diamond-cubic Ge [Fd-3m], substitutional Cr dopant, at the measured lattice, charge -1, spin 3/2, about C3v symmetry, nucleus: Ge with 3 Ge at 2.42 to 2.46 Å and 1 Cr at 2.46 Å, 2.46 Å from the atom with the most spin, mean of 3 alike | r2SCAN on HSE06 geometries (remark: may be spin-contaminated; sensitive to the k-mesh; the isotropic part lacks core polarization) | isotropic component of the germanium-73 hyperfine tensor: 25.8 MHz | ⁷³Ge axial hyperfine parameter b (defined by A∥ = a + 2b): 2.05 MHz